compound, symmetry, theory, computed bandgap [eV]
RbVCl6, "C2/c, No. 15", HSE06, 1.87